First-principles data

| Crystal | Space group | Case | Method | Average phonon linewidth-to-frequency ratio at 300 K from the Boltzmann transport equation with PBEsol [%] | Coherence fraction κ$_C$/κ$_L$ at 300 K (PBEsol, BTE) [%] |
|---|---|---|---|---|---|
| orthorhombic ScP$_5$O$_{14}$ | Pnma | temperature: 300 | Boltzmann equation in PBEsol | 2.98 | 38.95 |